crystal  space group  method  remark  ΔE$_{mix}$ vs. P4/mmm Ti$_{4}$MoNi and P4/mmm Nb$_{4}$MoNi [meV atom⁻¹]
TiNb3MoNi  I4/mmm  HSEsol  doubtful: the cell and its end members may not have kept one structure  -59.87